First-principles data

[rMS-RPBEl] Y2SO6 (I-42m): average electron effective mass = 1.11 mₑ
[SOGGA] PtAg3 (P6_3/mmc), unrelaxed symmetry: Cmcm: density of states N(E) averaged over approximately EF ± 0.2 eV = 0.297 states/eV per atom, isotropic shear modulus μ (Hill approximation) = 34.10 GPa, Hill-averaged Young's modulus = 94.37 GPa, energy per atom referenced to the I4/mmm structure = 183.8 meV atom⁻¹, Voigt-Reuss-Hill Poisson ratio ν_VRH = 0.384, longitudinal sound speed in the polycrystalline material = 3.832 km/s